Crystal & System & Method & Remark & Result \\
\hline
SiO2 on Si0.75Ge0.25(001) strained to Si & Si dangling bond (backed by two Si and one Ge, a model of the Pb1 centre) near the interface, 1.0 Å into the Si0.75Ge0.25 from interface 1, total charge 0, reaction: Si-F + H2O → Si-OH + HF & r²SCAN + transition-state theory with a kT/h prefactor & one path at one site in one model; a higher saddle may be missing; not checked against measurements & log10 of the zero-point-corrected forward rate per second (at 125 °C) -4.9; log10 of the zero-point-corrected forward rate per second (at 400 °C) 2.6; log10 of the zero-point-corrected reverse rate per second (at 125 °C) -0.2; log10 of the zero-point-corrected reverse rate per second (at 400 °C) 5.4 \\
O3≡Si• dangling bond near the SiO₂/Si₀.₅Ge₀.₅(001) interface, with the Si₀.₅Ge₀.₅ pseudomorphically strained to Si & 3.6 Å into the amorphous SiO2 from interface 2, total charge 0, reaction: Si-H + H′2 → Si-H′ + HH′ & HISS + transition-state theory with a kT/h prefactor & one path at one site in one model; an end point may not be fully relaxed; the same calculation in HSE06 missed its lab check & log10 of the zero-point-corrected forward rate per second (at 125 °C) -18.8; log10 of the zero-point-corrected forward rate per second (at 400 °C) -5.6; log10 of the zero-point-corrected reverse rate per second (at 125 °C) -22.5; log10 of the zero-point-corrected reverse rate per second (at 400 °C) -7.8 \\
a Si dangling bond (backed by three O) near the interface of SiO2 on Si(001) & 3.1 Å into the amorphous SiO2 from interface 1, total charge 0, reaction: Si-F + H2O → Si-OH + HF & r²SCAN+rVV10 + transition-state theory with a kT/h prefactor & one path at one site in one model; not checked against measurements & log10 of the zero-point-corrected forward rate per second (at 125 °C) -3.6; log10 of the zero-point-corrected forward rate per second (at 400 °C) 3.4; log10 of the zero-point-corrected reverse rate per second (at 125 °C) 1.4; log10 of the zero-point-corrected reverse rate per second (at 400 °C) 6.3 \\
dangling bond on an As atom bonded to two Ga atoms and one In atom close to the In₀.₅Ga₀.₅As(110)/Al₂O₃ interface & 1.1 Å into the In0.5Ga0.5As from interface 2, the lower (110) face of In0.5Ga0.5As against Al2O3, total charge -1, reaction: As-H + H in a bond of the channel → bare As + H2 & HISS + transition-state theory with a kT/h prefactor & one path at one site in one model; the bonds that change differ from those named; the reactants have a lower arrangement; not checked against measurements & log10 of the zero-point-corrected forward rate per second (at 125 °C) 4.7; log10 of the zero-point-corrected forward rate per second (at 400 °C) 8.3 \\
C dangling bond with three Si back bonds near the interface of SiO₂ on 4H-SiC{0001} polar faces & 0.8 Å into the 4H-SiC from interface 2, the C face, (000-1), of 4H-SiC against SiO2, total charge 0, reaction: C-H + HF → C-F + H2 & r²SCAN + transition-state theory with a kT/h prefactor & one path at one site in one model; an end point may not be fully relaxed; not checked against measurements & log10 of the zero-point-corrected forward rate per second (at 125 °C) -48.3; log10 of the zero-point-corrected forward rate per second (at 400 °C) -23.0; log10 of the zero-point-corrected reverse rate per second (at 125 °C) -24.1; log10 of the zero-point-corrected reverse rate per second (at 400 °C) -8.7 \\
a Si dangling bond (backed by three Si) near the interface of HfSiO4 on Si(001) & 0.6 Å into the Si from interface 1, the upper (001) face of Si against HfSiO4, total charge 0, reaction: Si-H + HCl → Si-Cl + H2 & RPBE + transition-state theory with a kT/h prefactor & one path at one site in one model; not checked against measurements & log10 of the zero-point-corrected forward rate per second (at 125 °C) 9.6; log10 of the zero-point-corrected forward rate per second (at 400 °C) 11.2; log10 of the zero-point-corrected reverse rate per second (at 125 °C) -1.9; log10 of the zero-point-corrected reverse rate per second (at 400 °C) 4.4 \\